With r2SCAN+SOC, we obtain for the (11-20) surface of ZrAuGa (space group P-6m2) (6.5 Å film) a DOS near E_F (about ±0.2 eV) of 0.734 states/eV per atom. Calculations on K3AgF4 (space group P63/mmc) with HSE06 yield a theoretical E_g of 4.21 eV.